DFT results

* Ni₂Sb₂ScY [No. 6]: r²SCAN conduction-band effective mass along b 0.68 m0, effective mass of electrons at an angle of 2° to the crystallographic a axis 0.71 m0, effective electron mass at 2° to the ab-plane normal 0.76 m0